First-principles data

[r2SCAN+rVV10] bare TiN(100) surface, reaction ZnEt* → Zn* + Et* (further dissociation; following ZnEt2 → ZnEt* + Et*; the grafted Zn is bonded to one N of the surface), 1.16 nm² simulation cell: transition-state interatomic distance of the Zn–C bond broken in the reaction = 2.41 Å, lower bound on the size of the imaginary frequency along the reaction coordinate at the TS = 46 cm^-1